an O vacancy with added NH near the interface of amorphous Al2O3 on bixbyite In2O3(001), 0.0 Å into the bixbyite In2O3 from interface 1
functional: TASK
remark: one site in one model; one charge is only metastable; the glass itself may hold the carrier; involves a charge at which the stack's own anions bond to each other; the same calculation in HSE06 missed its lab check
+2/+1 thermodynamic transition level with respect to the VBM of bixbyite In$_2$O$_3$: -0.53 eV
+2/0 thermodynamic transition level with respect to the VBM of bixbyite In$_2$O$_3$: -0.33 eV